First-principles data

Task: estimate the SevenNet-l3i5 (machine-learned potential) result for Sc2InGaSi4O14 [C2].
Answer: arithmetic mean of the Voigt and Reuss shear moduli 63.00 GPa, polycrystalline Young's modulus (Hill) 166.1 GPa, highest Gamma-point phonon wavenumber of the calculated cell 1108 cm⁻¹ and formation energy referenced to the C2 phases of ScInSi<sub>2</sub>O<sub>7</sub> and ScGaSi<sub>2</sub>O<sub>7</sub> 7.231 meV/atom

Q: What does PET-OMAD-S (machine-learned potential) give for HfZr3N4 [P-3m1]?
A: The arithmetic mean of the Voigt and Reuss shear moduli is 147.2 GPa, the polycrystalline Young's modulus (Hill) is 364.0 GPa, the elastic stiffness coefficient c<sub>11</sub> is 433.1 GPa, the elastic stiffness coefficient c<sub>12</sub> is 146.0 GPa, the elastic stiffness coefficient c<sub>13</sub> is 115.3 GPa and the elastic stiffness coefficient c<sub>33</sub> is 453.2 GPa.

Task: estimate the rigid-ion Morse (force field) result for BaSr4O5 [Immm].
Answer: arithmetic mean of the Voigt and Reuss shear moduli 38.19 GPa, polycrystalline Young's modulus (Hill) 97.10 GPa, Poisson's ratio ν<sub>H</sub> in the Hill approximation 0.271, polycrystalline longitudinal elastic wave velocity v<sub>l</sub> 4.788 km/s, S-wave velocity of the polycrystalline material 2.683 km/s and Debye temperature from elastic constants 340.7 K

Task: estimate the Stillinger-Weber (force field) result for orthorhombic ordered CdSe<sub>0.8</sub>Te<sub>0.1</sub>S<sub>0.1</sub> [C222].
Answer: arithmetic mean of the Voigt and Reuss shear moduli 30.55 GPa, polycrystalline Young's modulus (Hill) 76.89 GPa, highest Gamma-point phonon wavenumber of the calculated cell 344.8 cm⁻¹, formation energy referenced to the I-4m2 phases of Cd<sub>5</sub>Se<sub>4</sub>Te and Cd<sub>5</sub>Se<sub>4</sub>S 0.912 meV/atom, Poisson's ratio ν<sub>H</sub> in the Hill approximation 0.258 and polycrystalline longitudinal elastic wave velocity v<sub>l</sub> 4.061 km/s